First-principles data

Within r2SCAN meta-GGA, B in an interstitial position (B_i) in dititanium nitride in P4_2/mnm (alternative low-energy site, B kicks out a host N atom and occupies its site, coordinated by 6 Ti and 1 N, 0.18 Å from the nearest ideal N position, with host N displaced off-lattice) is found to have an energy quantum of the softest of the three localised boron vibrations with the host held fixed of 70 meV, an energy quantum of the second-highest of the three localised boron vibrations with the host held fixed of 83 meV and a highest of the three localised-mode energies of boron (frozen host) of 84 meV.